Computed values

r²SCAN + harmonic transition-state theory gives Cl migration by the interstitial mechanism in Ir [Fm-3m] (under 1 bar each of HCl and H2, as if the solution stayed dilute and no compound formed) (remark: not checked against measurements; the small cell strains the interstitial, raising its energy; the small cell strains the saddle, raising its energy) a base-10 logarithm of the permeability in atoms per meter per second at 100 °C of -136.4, a base-10 logarithm of the permeability in atoms per meter per second at 400 °C of -68.0 and a base-10 logarithm of the permeability in atoms per meter per second at 800 °C of -36.3.